With TASK, we obtain for BiRb₆AsS₈ (space group P4̄3m, cubic) (remark: doubtful) a reciprocal of the direction-averaged inverse hole effective mass of 3.895 m0.
Calculations on Cd4HgTe5 (space group I-4m2) with BEEF-vdW yield a reciprocal of the direction-averaged inverse hole effective mass of 0.097 m0.